DFT results

* GdP5 (space group P21/m): DFT-PBEsol largest on-site spin moment 6.970 Bohr magnetons
* D019 InNi3: r2SCAN+rVV10 N(E) within ~0.4 eV of EF 0.834 states/eV per atom, DOS spin polarization near EF -41.91 %, largest on-site spin moment 0.293 Bohr magnetons